Simulation summary

HSE06 ΔSCF on r2SCAN geometries run on a-InGaZnO4 (cooling rate 3 K/ps), In atom (with a share of the trapped electrons; neighbours O at 2.13, 2.16, 2.20 and 2.32 Å; nearest metal Ga at 3.11 Å; 1.41 Å from the defect) at an O vacancy (charge 0; the missing O was bonded to 3 In and 1 Zn; nearest metals In at 1.4 Å, In at 2.0 Å, In at 2.7 Å, Zn at 2.7 Å and Ga at 3.1 Å) (remark: not checked against measurements; a learned potential made the glass; it may ionize in a larger cell) finished: In 3d binding energy relative to the average for indium in the defect-free film = -0.91 eV